Simulation summary

- tarbuttite (zinc hydroxyphosphate): r2SCAN meta-GGA elastic modulus c<sub>11</sub> 132 GPa, elastic modulus c<sub>12</sub> 62.1 GPa, elastic modulus c<sub>13</sub> 61.1 GPa, elastic modulus c<sub>22</sub> 155 GPa, elastic modulus c<sub>23</sub> 59.0 GPa, elastic modulus c<sub>33</sub> 120 GPa